Ti₂ScN₃ [Immm], wavelength: 633, thickness: 10 by r²SCAN, from the optical spectrum => plasma frequency of the conduction electrons 6.08 eV